Calculated properties

| Compound | Symmetry | Theory | Result |
|---|---|---|---|
| trigonal PtScTe | P-3m1 | DFT-r2SCAN | net moment 0.0 μB/atom |
| hexagonal MgGa2N2 | P6_3/mmc | DFT-r2SCAN | bulk modulus 151 GPa |